VCoSi (space group P63mc) / r²SCAN-L (remark: doubtful: it includes the strain energy of another functional's geometry) / E_form -0.45 eV atom⁻¹
Ba2Cu3BiO6(1 0 1) (space group P4/mmm), 11.0 Å thick film / DFT-PBEsol / work function 3.50 eV
Hf2ZrS2Se4 (space group C2/m), freestanding sheet, 1 ML / vdW-DF3-opt2 / ionization potential 5.98 eV
Fe5Al2Si (space group Fmmm), neutral Si-on-Al antisite, 32-atom cell, from the pure elements / DFT-r2SCAN (remark: doubtful: it includes the strain energy of another functional's geometry) / formation enthalpy -0.26 eV
ScNi2P2 (space group P-3m1), neutral Ni-on-P antisite defect, supercell of 30 atoms / r²SCAN+rVV10 / density of states within about 0.4 eV of the Fermi energy 0.670 states/eV per atom
RbCuCl3 (space group I4/mmm) / DFT-PBEsol / stiffness matrix element C11 51.71 GPa / stiffness matrix element C12 18.86 GPa / stiffness matrix element C13 6.96 GPa / stiffness matrix element C33 26.86 GPa / stiffness matrix element C44 12.93 GPa
A-type Y2O3(10-11) (space group P-3m1), 5.5 Å thick film / DFT-HSE06 / E_vac − E_CBM 1.35 eV; vs measured: Y2O3 (Ia-3): electron affinity 1.84 eV
Ca4MnHgO6 (space group C2/m) / PBEsol+SOC / magnetic moment per atom 0.42 μB/atom